Computed values

With DFT-r2SCAN, we obtain for tetragonal Mg₂AlSn [I4/mmm, tetragonal] a nearest neighbours (Mg–Al) of 3.09 Å and a nearest neighbours (Mg–Sn) of 3.09 Å.